Within r2SCAN, orthorhombic CaPdSn2 (Cmcm, No. 63) is found to have a shear modulus G of 27 GPa and a tensile modulus of 70 GPa. Within r2SCAN, Ca2LuNbO6 (P21/c) is found to have an E_form of -3.4 eV/atom. Na3Li2Mn6P6 (Cmm2) was studied in PBE, where its calculated density equals 3.31 g/cm^3, its decomposition energy (negative if stable) equals 59 meV/atom, its E_coh equals 3.48 eV/atom and its total density of states (TDOS) at EF equals 0.26 per eV per atom. orthorhombic Hf3Co2Si3 (Cmcm, No. 63) was studied in r2SCAN (remark: the magnetic order is undecided), where its magnetization M equals 0.2 μ_B/atom.